Computed values

r2SCAN+rVV10 gives the reaction Ge-Se + H2 → Ge-H + H-Se of one molecule with one Ge-Se bond in GeSe2 (amorphous) (for one 2.56 Å Ge–Se bond chosen for its low-energy transition state, attacked Ge coordinated by 2 Se, leaving Se by 2 Ge, Ge–Se–Ge angle 111°) (remark: a learned potential made the glass) a ΔE_ZPE (free gas + empty glass → pre-reactive complex) of 0.10 eV. r2SCAN+rVV10 gives the reaction Si-O + HBr → Si-Br + H-O of one molecule with one Si-O bond in fluorosilicate glass (SiOF) with 7% F (modelled as Si36F8O68) (at one 1.62 Å bond picked as typical, with the attacked Si bonded to 4 O, and the leaving O to 2 Si at an angle of 142° to the bond) (remark: the glass is a bond-switching model) a ΔE_ZPE (free gas + empty glass → pre-reactive complex) of 0.04 eV and a ZPE-corrected minus uncorrected reaction energy (both measured from the free gas and the empty glass) of 0.12 eV. r2SCAN+rVV10 gives the reaction Se-Se + H2O → Se-OH + H-Se of one molecule with one Se-Se bond in As2Se3 (amorphous) (single bond picked as typical, 2.36 Å, attacked Se with Se/As neighbour counts 1/1, leaving Se with Se/As counts 1/1, angle 108° to the bond) (remark: a learned potential made the glass) a ΔE_ZPE (free gas + empty glass → pre-reactive complex) of 0.05 eV and a ZPE-corrected minus uncorrected reaction energy (both measured from the free gas and the empty glass) of 0.00 eV.